Calculated properties

r2SCAN meta-GGA gives YSc2Pt in Immm, #71 an electronic density of states at the Fermi level N(E_F) of 1.07 per eV per atom.

r2SCAN meta-GGA predicts that Pd5PtAl2 in Pbam, #55 has an electronic density of states at the Fermi level N(E_F) of 0.75 per eV per atom.